First-principles data

compound; symmetry; system; method; remark; result
Rb2NbCl6; Fm-3m, no. 225; neutral interstitial He atom, 36-atom supercell; r²SCAN+SOC; -; density of states within about 0.4 eV of the Fermi level 0.761 states/eV per atom
Zr2Ru3PdSi3; Amm2, no. 38; neutral vacancy on the Si sublattice (next to 1 Pd, 6 Ru and 2 Zr), 36-site supercell, all Δμ = 0 relative to the elemental phases; PET-OMat-S (machine-learned potential); -; formation energy 2.90 eV
Mn2PdN; C2/m, no. 12; P incorporated on the N sublattice, 1 out of 8; HSE12s; -; "net spin moment of the cell 0.876 μB; largest spin moment on one atom 3.905 μB"
ZrSn4S6Se4; P3m1, no. 156; Te incorporated on the S sublattice (site 4 of 6), 1 out of 18; r²SCAN+rVV10; doubtful: it includes the strain energy of another functional's geometry; substitution energy 0.83 eV
Ta4V2MnCo5; Amm2, no. 38; -; r2SCAN; -; "density of states within about 0.4 eV of the Fermi level 0.933 states/eV per atom; spin polarisation near the Fermi level -4.65 %; largest spin moment on one atom 2.626 μB; energy of mixing from Ta2VMn3 and Ta2VCo3 in the P63/mmc structure -13.89 meV/atom"
MgZn7S4Se4; P3m1, no. 156; I incorporated on the Se sublattice (site 3 of 4), 25% I doping; r²SCAN+rVV10; -; "net spin moment of the cell 0.959 μB; largest spin moment on one atom 0.242 μB"
IrPd2Te6; P-31m, no. 162; -; MACE-MPA-0 (machine-learned potential); -; "shear modulus (Hill average) 18.37 GPa; Young's modulus (Hill average) 48.48 GPa; elastic constant C11 98.92 GPa; elastic constant C12 47.71 GPa; elastic constant C13 27.46 GPa; elastic constant C33 44.36 GPa"
HfCo4Ga3; P4/mmm, no. 123; Sc incorporated on the Hf sublattice, 1 out of 4; MACE-MPA-0 (machine-learned potential); -; substitution energy 0.04 eV